| Crystal | Space group | Theory | Mass density [g/cc] | Energy relative to the most stable decomposition products [meV atom⁻¹] | Cohesive energy Ec [eV per atom] |
|---|---|---|---|---|---|
| FeAs2O6 | P-31m | r²SCAN | 5.51 | 37 | 4.40 |